Calculated properties

Pb2InGa3O8 in No. 166 / MACE-MPA-0+D3(BJ) (machine-learned potential) / transverse elastic wave velocity in the polycrystal: 1.484 km s⁻¹ / Debye temperature from elastic wave velocities: 211.4 K
V9Se8 in No. 1 / BEEF-vdW / DOS within ~0.4 eV of EF: 0.649 states/eV per atom
SrY2F8 in No. 123, chlorine on the fluorine site, substituted fraction x = 1/24 / HSE / length of lattice vector a: 5.416 Å / lattice parameter c: 5.943 Å / average distance from the dopant site to its 8 nearest neighbors: 2.882 Å / volumetric strain based on volume per atom: 1.988 %
Sc2HfRu3 in P-3m1, neutral Ru vacancy (next to 3 Hf and 5 Sc), 36-atom cell, from the pure elements / HSE (remark: doubtful: it includes the strain energy of another functional's geometry) / energy of formation: 2.48 eV
IrPt5Pd4Si5 in No. 5, distant dopant pair / HSE / DOS within ~0.4 eV of EF: 0.250 states/eV per atom
TaNi3 in No. 194 / r²SCAN / DOS within ~0.4 eV of EF: 0.490 states/eV per atom
La2Rh4InSn3 in No. 115, neutral indium-on-tin antisite (5-fold site), 30-atom supercell, referenced to the pure elements / r2SCAN+SOC (remark: doubtful: it includes the strain energy of another functional's geometry) / energy of formation: 0.55 eV
AgInSe2O8 in No. 12, neutral oxygen vacancy defect (site 1 of 3), calculated in a cell of 36 atoms / HSE / largest host-atom relaxation distance: 0.619 Å
GdOs2Si2 in I4/mmm, Au substituting for Os, 1 in 10 / GGA-PBEsol / DOS within ~0.4 eV of EF: 0.520 states/eV per atom / spin polarization P close to the Fermi level: -9.71 % / net spin magnetization integrated over the cell: 34.99 Bohr magnetons / maximum spin magnetic moment on a single atom: 6.985 Bohr magnetons
SnSi2O6 in C222 / MACE-MPA-0 (machine-learned potential) (remark: doubtful: the cell and its end members may not have kept one structure) / mixing enthalpy with respect to P6222 SiO2 and P6222 SnO2: 6.709 meV/atom
Mg2Pt9Ga in No. 123, neutral platinum vacancy defect (site 3 of 4), 24-atom supercell, referenced to the pure elements / MACE-MPA-0 (machine-learned potential) / energy of formation: 1.72 eV
YH2Cl in No. 191 / r²SCAN / length of lattice vector a: 3.835 Å / lattice parameter c: 5.263 Å / density: 3.131 g/cm³ / mean distance to the closest neighbouring atom: 2.318 Å / separation of the closest pair of atoms: 2.214 Å
MgTiZn2(110) surface in No. 225, d_slab = 4.5 Å / HSE12 (remark: doubtful: it includes the strain energy of another functional's geometry) / E_surf: 1.12 J/m²
Cs2SrSn2S4 in No. 12 / PET-OMAD-S (machine-learned potential) / B0: 22 GPa
Y4SbBi3 in P2/c / MACE-MPA-0 (machine-learned potential) / Voigt–Reuss–Hill shear modulus: 31.09 GPa / polycrystalline Young's modulus (Hill): 78.00 GPa / Poisson's ratio (Hill): 0.254
MgMn2Te4 in No. 141 / GGA-PBEsol / DOS within ~0.4 eV of EF: 0.614 states/eV per atom / spin polarization P close to the Fermi level: 18.94 % / maximum spin magnetic moment on a single atom: 3.850 Bohr magnetons
SrGa2Al6 in P4/mmm, Ge substituting for Al (site 2 of 3), 1 in 24 / HSE (remark: doubtful) / substitution energy E_sub: 0.52 eV
HfTa3WC5(110) surface in No. 107, d_slab = 8.9 Å / HSE / DOS within ~0.2 eV of EF: 0.252 states/eV per atom
Sc6In2O(111) surface in No. 225, d_slab = 20.5 Å / LDA / WF: 4.04 eV
Sr3Cu4Al2 in No. 12 / SG4 / DOS within ~0.2 eV of EF: 0.543 states/eV per atom
Y2Pt2In3(001) surface in No. 12, d_slab = 13.6 Å / MVS / DOS within ~0.2 eV of EF: 0.522 states/eV per atom
SrIrZn2 in No. 166 / r²SCAN / DOS within ~0.2 eV of EF: 0.542 states/eV per atom / ⟨vF⟩: 4.421 10⁵ m/s
InGa3Al2N6 in P2, neutral Ga vacancy (site 2 of 2), 24-atom cell, from the pure elements / HSE (remark: doubtful: it includes the strain energy of another functional's geometry) / energy of formation: 7.55 eV
YAu2 in I4/mmm, (001) surface, 4.5 Å film / vdW-DF3-opt2 / E_surf: 1.26 J/m²